Simulation summary

Compound  Symmetry  Case  Theory  Remark  Result
α-aluminium oxide  R-3c  gallium incorporated on the aluminum sublattice, charge +1, spin 1/2, about C1 symmetry, nucleus: O with 4 Al at 1.89 to 2.08 Å, 2.4 Å from the atom with the most spin  HSE06  -  smallest-magnitude principal value of the ¹⁷O hyperfine tensor 14.4 MHz; ¹⁷O principal hyperfine coupling constant (middle by magnitude) 14.5 MHz; principal component of A(¹⁷O) with the largest absolute value -134 MHz; core contribution to the ¹⁷O Fermi contact term 41.6 MHz
interstitial O in amorphous In-Ga oxide (In:Ga = 1:2)  -  mean over sites  r2SCAN  a learned potential made the glass; not checked against measurements, and a related check on crystals missed; the RPA puts such levels lower in energy  E$_{CBM}$ - E(0/2−) 1.09 eV
amorphous In-Ga-Zn oxide (In:Ga:Zn = 3:2:1)  -  O atom (bonded to 1 In and 2 Ga; 2.85 Å from the defect) at interstitial H (charge +1; as a hydroxyl; nearest metals Ga at 2.4 Å, Ga at 2.7 Å, In at 2.8 Å, Ga at 3.1 Å and Ga at 3.4 Å)  LAK on r2SCAN geometries  such values missed their lab check; a learned potential made the glass  electric quadrupole coupling constant C_Q of the O-17 nucleus 5.64 MHz
2H-molybdenum(IV) sulfide  P6$_3$/mmc  oxygen incorporated on the sulfur sublattice next to oxygen incorporated on the sulfur sublattice, 2H polytype, at the measured lattice, charge 0, atom: O with 3 Mo at 2.06 Å and 1 O at 2.35 Å, part of the defect  r2SCAN  -  ground-state Bader charge of O -1.02 e
one Pt atom on free-standing monolayer 1H-TaS2 with O in place of one S of the upper face  -  at the transition state for passing through  rev-vdW-DF2  -  energy required to deform the sheet 4.60 eV
beta-trisilicon tetranitride  -  zinc incorporated on the silicon sublattice, charge 0, spin 1, about Cs symmetry, nucleus: Si with 4 N at 1.72 to 1.75 Å, 1.75 Å from the atom with the most spin, mean of 2 alike  PBEsol on HSE06 geometries  -  site spin magnetisation (Voronoi-cell integration) 0.005 electrons
O vacancy in a stack of orthorhombic Hf$_{0.5}$Zr$_{0.5}$O$_2$ sandwiched between TiN(111) electrodes with an O excess of 5.6 nm⁻²  -  6.2 Å from the electrode's outer plane at interface 2, in the orthorhombic Hf0.5Zr0.5O2, at a site bonded to 2 Hf + 1 Zr, 6.3×10¹³ per cm²  r2SCAN  one site in one model; the oxide holds a little charge at the Fermi level  defect charge state with E$_F$ aligned to the electrode Fermi level 0.00 e
cluster of 2 Ru atoms on the bare GaN(10-10) surface  -  lowest form found, unreacted with the surface  PBEsol  the same calculation in r2SCAN+rVV10 missed its lab check  binding energy per atom relative to isolated adatoms (positive = bound) 1.20 eV; adatom detachment energy (one atom, final state an isolated adatom) 2.41 eV; ΔE per atom relative to bulk metal 2.90 eV; E$_{bind}$ per atom, free-atom reference (positive = stable) 4.86 eV
amorphous phase of In-Ga-Zn-O with 10:1:1 cation stoichiometry  -  In atom (with a share of the trapped electrons; neighbours O at 2.08, 2.16, 2.30 and 2.34 Å; nearest metal Ga at 3.25 Å; 1.74 Å from the defect) at an O vacancy (charge 0; the missing O was bonded to 4 In; nearest metals In at 1.7 Å, In at 2.3 Å, In at 2.6 Å, In at 2.7 Å and Ga at 3.4 Å)  r2SCAN ΔSCF  not checked against measurements; a learned potential made the glass; it may ionize in a larger cell  ΔBE(In 3d) relative to the In mean in the defect-free film -0.77 eV
Al(CH₃)Cl₂* → AlCl₂* + CH₃* on Al/Ni-terminated NiAl(110)  -  -  harmonic transition-state theory on optB88-vdW//rev-vdW-DF2  the same calculation in rev-vdW-DF2 missed its lab check on barriers  lg(k$_{fwd}$/s⁻¹) at 200 °C 4.8; lg(k$_{fwd}$/s⁻¹) at 300 °C 6.2; lg(k$_{fwd}$/s⁻¹) at 400 °C 7.1; log10 k$_b$ (s⁻¹ per site, unit coverages) at 300 °C 11.4; log10 of the reactive sticking probability at 300 °C 0.0
the aqueous cleavage of the Si-O bond of SiF3-OSiH3 (a cluster model of SiO2) by HF with acetic acid  -  3 further explicit waters, etchant at 1 mol/L, its parts already together, associative path  PBE0-D3(BJ)/SMD//B3LYP-D4  this method missed its lab check  free energy of activation ΔG$_{act}$ (25 °C, max. rise from reactants or any prior minimum) 30.9 kJ mol⁻¹; log10 of the Eyring rate constant per bond (s⁻¹) at 25 °C and 1 M preassociated etchant 7.4
ruthenium metal (Ru)  P6$_3$/mmc  substitutional P on the Ru site at a prismatic ⟨a⟩ edge dislocation, Burgers vector 1/3⟨11-20⟩, line along [0001], glide plane (1-100), one defect per 8.5 Å of line  PBEsol  -  d$_{NN}$(P) at the dislocation core 2.3 Å; q_Löwdin(P) at the dislocation core -0.05 e; distance r from the core center, most stable site 0.8 Å; ΔV/V (Voronoi) of its most favorable site in the clean core 3.6 %
Si2=N• dangling bond near the Si$_2$N$_2$O/Si(001) interface  -  4.6 Å into the amorphous Si2N2O from interface 1, total charge 0, reaction: N-H + H′2 → N-H′ + HH′  RPBE  one path at one site in one model; more than one step, with one saddle converged; not checked against measurements  transition-state energy E$_{TS}$ referenced to the isolated neutral passivated dangling bond and H$_2$(g) 2.42 eV
indium gallium zinc oxide (InGaZnO$_4$)  P2/m  vacant oxygen site next to a vacant oxygen site, with its cations ordered, in its lowest form at each charge  HSE06  not checked against measurements  trace of the relaxation volume tensor for q = +2, E$_F$ at the VBM 7.3 Å3; trace of the relaxation volume tensor for q = +2, E$_F$ at the CBM 14.7 Å3; strain derivative of the defect formation energy, dE_f/dε, for biaxial tension in the (001) plane, q = +2, E$_F$ at the VBM 199 meV/%; strain derivative of the defect formation energy under uniaxial tension along [100], charge state +2, Fermi level at the VBM -38 meV/%
the gas-phase dissociative electron attachment e⁻ + InH2(OSiMe3) → InH2 + OSiMe3⁻  -  -  r2SCAN-D4//ωB97X-D3(BJ)  not checked against measurements  0 K thermochemical limit for the reaction 1.14 eV
gaseous Rh(EtCp)(cod)  -  10 Pa in 100 Pa of N2, cod: 1,5-cyclooctadiene  unimolecular rate theory on r2SCAN-D4//PBE0-D3(BJ)  the same calculation in ωB97M-V missed its lab check on main-group rates; faster routes may be missing; the fastest channel needs a change of spin, so may be far slower  log10 of an upper bound on the total one-step unimolecular decomposition rate in s⁻¹ at 100 °C -21.5; log10 of an upper bound on the total one-step unimolecular decomposition rate in s⁻¹ at 200 °C -12.9; log10 of an upper bound on the total one-step unimolecular decomposition rate in s⁻¹ at 300 °C -7.2; log10 of an upper bound on the total one-step unimolecular decomposition rate in s⁻¹ at 400 °C -3.3; T(k$_{tot}$,upper = 0.01 s⁻¹) for one-step unimolecular decomposition 440 °C
amorphous gallium zinc oxide with an atomic Ga:Zn ratio of 1:1  -  Zn atom (bonded to 5 O; 3.31 Å from the defect) at an O vacancy holding two H (charge 0; as two H on metals; the missing O was bonded to 2 Ga and 2 Zn; nearest metals Ga at 1.9 Å, Zn at 2.3 Å, Zn at 2.7 Å, Zn at 3.0 Å and Ga at 3.0 Å)  HSE06 on r2SCAN geometries  such values missed their lab check; a learned potential made the glass  nuclear quadrupole coupling constant C_Q of ⁶⁷Zn -14.0 MHz
TiN(111) with θ(O) = 1 at the next N sites and θ(H) = 1/3 on top of the O  -  reaction O-H* + MoCl5 → O-MoCl4* + HCl, 0.93 nm² cell  RPBE//r2SCAN+rVV10  not checked against measurements  reaction energy from the separated reactants to the adsorbed products 0.33 eV; overall reaction energy, separated reactants to separated products 0.05 eV; by-product desorption energy -0.29 eV
gas-phase reaction WF6 + SiH(OSiH3)3 → W(Si(OSiH3)3)F5 + HF  -  second reactant: a molecular model of a hydride; surface modeled: silica  r2SCAN-D4//ωB97X-D3(BJ)  not checked against measurements  ΔH$_{rxn}$ at 298 K 168.8 kJ mol⁻¹
HfO$_2$ in the tetragonal P42/nmc phase with 12.5% aluminum and 12.5% tantalum substitution on the cation sublattice  -  stress-free, one quasi-random Hf24Al4Ta4O64 cell  r2SCAN  not checked against measurements; the tetragonal cell is distorted, and is tetragonal only on average  smallest of the three pseudocubic lattice parameters 5.011 Å; intermediate pseudocubic lattice parameter 5.049 Å; longest pseudocubic lattice parameter 5.241 Å
adsorbed CF$_3$CHO on Ir(211)  -  -  optB88-vdW//rev-vdW-DF2  the same calculation in rev-vdW-DF2 missed its lab check  adsorbate binding energy (negative = attractive) -1.92 eV; formation energy relative to H$_2$O(g), CH$_4$(g), HF(g) and H$_2$(g) 2.76 eV
CH$_3$C(CH$_2$)CH$_3$ adsorbed on the N termination of epsilon-TaN(10-11)  -  -  rev-vdW-DF2  -  ΔZPE_ads 0 eV; net Bader charge of the adsorbate -0.82 e; ΔWF on adsorption, 1.12 nm² per adsorbate -0.47 eV; harmonic ν$_{max}$ of the adsorbate 3017 1/cm
one Ir atom on free-standing monolayer h-BN with a divacancy  -  -  rev-vdW-DF2 on r2SCAN+rVV10 geometries  not checked against measurements; leaving the opening costs more  activation energy for penetration of the sheet from the site where it lands 0.74 eV
added Mo atom in a-Zr$_2$Al$_2$O$_7$  -  charge +3, mean over cells  r2SCAN+rVV10 on r2SCAN geometries  not checked against measurements; a learned potential made the glass; a lower path may be missing; a saddle is unconfirmed  migration barrier over 10 Å from the lowest-energy site 5.88 eV
Si$_{0.5}$Ge$_{0.5}$(100)-(2×1), one Cl per dimer atom, with 3.3 Cl per nm² then replaced by F  -  removal of one surface atom as SiF(g), 1.23 nm² cell  r2SCAN+rVV10  not checked against measurements; an upper bound; one random arrangement of the alloy  E$_{removal}$ (easiest site found, any ligands from the surface) 5.37 eV
isolated indium adatom on an unsupported 2H-WSe$_2$ monolayer  -  -  HSE06  not checked against measurements  binding energy of the free neutral atom to the sheet (positive if bound) 0.55 eV
the reaction SiHOH* → OH* + SiH* on Mo(110)  -  -  optB88-vdW//rev-vdW-DF2  not checked against measurements  reaction energy with each species adsorbed separately -0.35 eV
isolated neutral As–W atom pair  -  lowest electronic state found, relative to the separate atoms  scalar-relativistic ωB97M-V  not checked against measurements; lacks spin-orbit coupling, which matters here  interatomic potential energy U(r) at r = 1 Å 186.7 eV; interatomic potential energy U(r) at r = 1.1 Å 118.6 eV; interatomic potential energy U(r) at r = 1.2 Å 76.22 eV; interatomic potential energy U(r) at r = 1.3 Å 48.66 eV; interatomic potential energy U(r) at r = 1.4 Å 30.47 eV; interatomic potential energy U(r) at r = 1.5 Å 18.29 eV
amorphous SiO$_2$ surface at a coverage of 4.1 OH per nm²  -  N atom (in C2H8N, which has no bond to the surface; bonded to 2 H and 2 C; donating 2 H bonds to O) of reacted HNMe2 (turned into C2H8N (with H from the slab, with no bond to the surface)), coverage 0.69 per nm²  r2SCAN on r2SCAN+rVV10 geometries  one small patch, and a learned potential made the glass; the surface is metastable, as it has a lower form; other products may be lower  ground-state Bader charge of N -1.22 e; QTAIM charge of N in the presence of the core hole, including the hole's charge -1.21 e; Bader electrons gained by the adsorbate upon core-hole creation (overestimates the charge transfer) 0.13
gas-phase reaction NH3 + cyclo[OSiH2OSiH2OSiH2] → NH2SiH2OSiH2OSiH2OH  -  second reactant: a molecular model of a siloxane ring of three Si; surface modeled: silica  transition-state theory with Eckart tunneling on PBE0-D3(BJ)//ωB97X-D3(BJ)  not checked against measurements  log10 k at 100 °C (high-pressure limit, k in cm³ molecule⁻¹ s⁻¹) -28.1; log10 k at 200 °C (high-pressure limit, k in cm³ molecule⁻¹ s⁻¹) -24.9; log10 k at 300 °C (high-pressure limit, k in cm³ molecule⁻¹ s⁻¹) -22.7; log10 k at 400 °C (high-pressure limit, k in cm³ molecule⁻¹ s⁻¹) -21.2
the gas-phase dissociative ionization e⁻ + GeMe(NH2)3 → Ge(NH2)3⁺ + CH3 + 2 e⁻  -  -  CCSD(T)//ωB97X-D3(BJ)  not checked against measurements  0 K thermochemical limit for the reaction 9.41 eV
zincblende gallium(III) arsenide  F-43m  oxygen incorporated on the arsenic sublattice, charge 0, spin 1/2, about C3v symmetry, nucleus: Ga with 4 As at 2.45 to 2.46 Å, 4.05 Å from the atom with the most spin, mean of 3 alike  r2SCAN on HSE06 geometries  this charge is never the stable one; the isotropic part lacks core polarization; in a test radical the isotropic part was over 25% off the all-electron value  A$_{iso}$(⁶⁹Ga) 125 MHz; anisotropic part (A∥ − a$_{iso}$)/2 of the ⁶⁹Ga hyperfine interaction 5.99 MHz